Calculated properties

Calculations on HgZn3S4 (Amm2) (Ima2 order) with Stillinger-Weber (force field) yield a configurational energy (P-43m ordering taken as zero) of 5.031 meV atom⁻¹.